Calculated properties

ScGaO3 (scandium gallium oxide) (R3c), ε_[0001] = -3%, uniaxial by GW (G₀W₀@PBE) → calculated smallest direct gap 5.661 eV
GaSBr, two-dimensional (2D) nanosheet by HSE06 → calculated smallest direct gap 2.506 eV
InScN2 (P3m1), +1% biaxial strain in the (0001) plane by PBE0 → calculated smallest direct gap 3.173 eV
Bi4PO4Br (C2/m) by HSE06 → calculated smallest direct gap 0.857 eV
Al2SiO5 (Pnnm), +1.5% uniaxial strain along [001] by PBEsol → calculated smallest direct gap 4.797 eV; vs experiment: unstrained Al2SiO5 (andalusite, Pnnm): band gap 9.2 eV (300 K, normal-incidence specular reflectance)
AlSb (F-43m) by HSE06 → calculated smallest direct gap 2.025 eV; vs experiment: smallest direct gap 2.22 eV (zincblende, 298 K, electroreflectance)
RbBr (rubidium bromide) (Pm-3m), -1% (001) biaxial strain by optB88-vdW → calculated smallest direct gap 4.369 eV; vs experiment: unstrained RbBr (rocksalt, Fm-3m): band gap 7.4 eV
NaBiSSe (I41md), -1% (110) biaxial strain by TPSS → calculated smallest direct gap 0.920 eV